First-principles data

With PBEsol ΔSCF on r2SCAN+rVV10 geometries, we obtain for a surface Hf atom (bonded to 6 O, and to N of the adsorbate; 1.5 Å below the adsorbate-free surface's top heavy atom) beside the adsorbed product of the step O-W(NtBu)2(NMe2)* + H2O → O-W(NtBu)2(OH)* + HNMe2 (earlier: W(NtBu)2(NMe2)2 binds at O-H and loses NMe2 as HNMe2) on hydroxylated (1̄11) face of monoclinic-phase HfO₂ bearing 2.3 terminal and 2.3 bridging OH groups per square nanometer (adsorbate coverage of 0.76 per nm²) (remark: its lab check passed, but had no case like this; the product may have lower forms; less sure for a transition metal in a compound) a XPS chemical shift of Hf 4f7/2 from the substrate component of 0.20 eV.